PET-OMat-S (machine-learned potential) predicts that ordered Ir₃Sn₀.₂₅Ge₀.₇₅ in P4̄2m has a bulk modulus of 266 GPa. PBEsol predicts that a film with its surfaces parallel to the (110) planes of Ti₂TaBi (~12 Å thick, outermost Bi replaced by As) has a mean density of states in a window of roughly ±0.2 eV centred on EF of 0.882 states/eV per atom. r²SCAN predicts that MgCdHg₂S₄ in I4̄2m has a lattice parameter a of 5.864 angstrom and a lattice parameter c of 11.61 angstrom. rMS-RPBEl gives P_Sb in Ca₆PdSb₂ in P6̄2m (1-in-6 replacement) (remark: doubtful: it includes the strain energy of another functional's geometry) an energy of substitution of 0.13 eV.